Computed values

amorphous InGaZnO4 of low density (5.24 g/cm³), O atom (neighbours Ga at 1.93 Å (which has 5 O), Ga at 1.97 Å (4 O), Zn at 2.05 Å (5 O), In at 2.19 Å (5 O)), defect-free, quenched sample 1, 1 eV broadening, energy scale calibrated to ZnO's measured peak | r2SCAN with half a core hole (remark: not checked against measurements; a learned potential made the glass) | O K-edge absorption intensity at the top of peak 1 of 2 (as a cross section): 0.91 Mb | O K-edge XAS peak cross-section (peak 2 of 2): 1.93 Mb